Simulation summary

| Compound | Space group | System | Theory | Result |
|---|---|---|---|---|
| Ga2AlBSb4 | P3m1, no. 156 | -2% (0001) biaxial strain | r²SCAN+SOC | N(E) within ~0.2 eV of E_F 0.027 states/eV per atom; total energy per atom referenced to zero strain 9.288 meV/atom; mean in-plane stress (negative in compression) -2.934 GPa |
| MgCoB | P4/nmm, no. 129 | - | AM05 | N(E) within ~0.2 eV of E_F 0.213 states/eV per atom |
| ordered PtSi0.75Ge0.25 | Pm, no. 6 | - | WC | N(E) within ~0.2 eV of E_F 0.239 states/eV per atom |
| Ni7Ge | Fm-3m | - | PBEsol+SOC | N(E) within ~0.2 eV of E_F 1.345 states/eV per atom; maximum local spin moment 0.527 μ_B; maximum absolute site-resolved orbital moment m_orb 0.054 μ_B |